Calculated properties

- Gd contact to InGaAs2(001): r2SCAN interface energy -3.95 J/m²
- Pt2Ge contact to InGaP2(001): r2SCAN interface energy 0.273 J/m²
- Ir on InAs(001): r2SCAN interface energy 0.914 J/m²
- V contact to InP(100): r2SCAN interface energy -0.539 J/m²
- C49-TiSi2 contact to AlGaAs2(001): r2SCAN interface energy 0.424 J/m²
- Eu contact to ZnS(001): r2SCAN interface energy -5.93 J/m²
- Tb contact to BP(001): r2SCAN interface energy -2.32 J/m²
- Ti3SiC2 contact to GaP(110): r2SCAN interface energy -0.765 J/m²
- TaSi2 on AlGaAs2(001): r2SCAN interface energy 1.64 J/m²
- Al contact to InGaAs2(110): r2SCAN interface energy 0.422 J/m²
- V contact to Ge(111): r2SCAN interface energy 0.148 J/m²
- Ru on GaAs(110): r2SCAN interface energy 1.38 J/m²
- WSi2 on Ga2AsSb(110): r2SCAN interface energy 1.76 J/m²
- Ti5Si3 on InGaAs2(110): r2SCAN interface energy 0.698 J/m²
- PtSi on Ga2AsSb(001): r2SCAN interface energy 0.533 J/m²
- GdSi contact to ZnS(110): r2SCAN interface energy -1.88 J/m²
- Pt2Si contact to Si(111): r2SCAN interface energy 0.501 J/m²
- TaSi2 contact to ZnS(001): r2SCAN interface energy 1.41 J/m²
- Au contact to GaP(110): r2SCAN interface energy 0.666 J/m²
- Mg contact to CdSe(000-1): r2SCAN interface energy -1.14 J/m²
- V contact to SiGe(100): r2SCAN interface energy 0.203 J/m²
- Ba contact to In2AsP(110): r2SCAN interface energy -2.30 J/m²